First-principles data

r2SCAN on rescaled RPBE geometries predicts that I trapped at a vacancy in Ni (Fm-3m) (ferromagnetic, vacancies in equilibrium, under 1 bar of I2, if no compound forms) (remark: not checked against measurements; this functional tends to overestimate metals' moments) has a log10 of the iodine solubility (atoms per host atom) at 100 °C of -45.7, a log10 of the iodine solubility (atoms per host atom) at 400 °C of -27.4 and a log10 of the iodine solubility (atoms per host atom) at 800 °C of -18.9.
r2SCAN+rVV10 on rescaled r2SCAN geometries gives the I interstitial in TiAlN2 (#141) (I pushes one N aside and takes its lattice position, HI/H2 atmosphere at 1 bar of each gas, barring compound formation) (remark: not checked against measurements; the small cell strains the interstitial, raising its energy) a log10 of the iodine solubility (atoms per host atom) at 100 °C of -202.2, a log10 of the iodine solubility (atoms per host atom) at 400 °C of -114.6 and a log10 of the iodine solubility (atoms per host atom) at 800 °C of -73.9.
PBEsol on rescaled r2SCAN geometries gives the I interstitial in nickel monosilicide (NiSi) (#62) (I kicks out one Si and occupies its site, I2 partial pressure of 1 bar, neglecting compound formation) (remark: not checked against measurements; the lowest interstitial has a host atom off its site, which may take a high barrier to reach; the small cell strains the interstitial, raising its energy) a log10 of the iodine solubility (atoms per host atom) at 100 °C of -89.6, a log10 of the iodine solubility (atoms per host atom) at 400 °C of -51.8 and a log10 of the iodine solubility (atoms per host atom) at 800 °C of -34.3.